Simulation summary

According to r²SCAN, Ti₃WSi₂Ge₂ (space group Pm, #6) (-3.6% biaxial strain in the (001) plane) has a lattice parameter along the a axis of 4.753 angstrom, a b-axis lattice constant of 2.946 angstrom, a lattice constant c of 8.376 angstrom, a ρ_calc of 7.489 g/cc, a mean distance to the closest neighbouring atom of 2.639 angstrom and a shortest Ti–neighbor distance in the first coordination shell of 2.633 angstrom.

According to DFT-LDA, hcp Al (started as hcp) has a bulk modulus B of 81 GPa. In experiments on Al (Fm-3m), the bulk modulus is 72 GPa (298 K).

According to PET-MAD-S 1.6 (machine-learned potential), hexagonal WO3 (space group P6/mmm) has an elastic stiffness coefficient c44 of 61.41 GPa, a Poisson's ratio from the Hill-averaged bulk and shear moduli of 0.230, a longitudinal sound speed in the polycrystalline material of 7.032 km/s, a transverse wave speed cT in a polycrystalline solid of 4.163 km/s and a θD^el of 557.9 K. Experiment gives WO3 (phase not stated) a Debye temperature of 380 K (1 to 55 K, calorimetric, heat capacity).

At the PBE+D3(BJ) level, GeSi₃C₃Sn (space group P3m1, #156) (+1.6% uniaxial strain along [11-20]) shows an electronic DOS in a window of about ±0.2 eV centered on the Fermi energy of 0.113 states/eV per atom, a strain-induced change in total energy of 2.364 meV per atom and a tension-positive uniaxial stress of 3.431 GPa.